Within G0W0@ωB97X-D3(BJ)//ωB97X-D3(BJ), gaseous Sn(acac)2 (name: bis(acetylacetonato)tin) (remark: not checked against measurements) is found to have a binding energy of occupied level 20 (counted from the highest, with levels of like energy grouped) of 18.6 eV, a binding energy of occupied level 21 (counted from the highest, with levels of like energy grouped) of 19.2 eV, a binding energy of occupied level 22 (counted from the highest, with levels of like energy grouped) of 22.6 eV, a binding energy of occupied level 23 (counted from the highest, with levels of like energy grouped) of 23.9 eV, a binding energy of occupied level 24 (counted from the highest, with levels of like energy grouped) of 24.6 eV and a binding energy of occupied level 25 (counted from the highest, with levels of like energy grouped) of 31.2 eV.

gaseous Zn(OH)(Me-amd) (name: (N,N'-dimethylacetamidinato)(hydroxo)zinc) was studied in G0W0@ωB97X-D3(BJ)//ωB97X-D3(BJ) (remark: not checked against measurements), where its binding energy of occupied level 20 (counted from the highest, with levels of like energy grouped) equals 21.4 eV, its binding energy of occupied level 21 (counted from the highest, with levels of like energy grouped) equals 23.2 eV, its binding energy of occupied level 22 (counted from the highest, with levels of like energy grouped) equals 23.9 eV, its binding energy of occupied level 23 (counted from the highest, with levels of like energy grouped) equals 26.6 eV, its binding energy of occupied level 24 (counted from the highest, with levels of like energy grouped) equals 28.9 eV and its binding energy of occupied level 25 (counted from the highest, with levels of like energy grouped) equals 29.3 eV.